formula, space group, theory, remark, result
Sn8Sb3, R-3m, r2SCAN+rVV10, -, unscreened plasma energy of free electrons 7.43 eV; least unscreened plasma energy over polarisations 7.31 eV; lowest plasmon 14.30 eV; plasmonic quality −ε1/ε2 at 633 nm 2.3; sunlight absorbed by an opaque piece 12 %; daylight through a 10 nm film 17 %
Al₃Ge₂Hf₃Ru, P6̄2m, DFT (r2SCAN), -, mean interband ε2 from 800 to 2500 nm 28
Ti₄O₇ (tetratitanium heptoxide), P1, r2SCAN+U shifted to the HSE06 gap, -, calculated onset above band gap 0.03 eV; onset of direct absorption at 10 per μm 1.36 eV; direct absorption at 589 nm 25 per μm; efficiency of an ideal solar cell 0.5 μm thick by direct absorption 32.0 %
HfS₃ (hafnium trisulfide), Cmcm, r2SCAN+rVV10, elastically unstable, elastic constant (C44) 18.0 GPa; elastic constant (C55) 34.6 GPa; elastic constant (C66) -13.5 GPa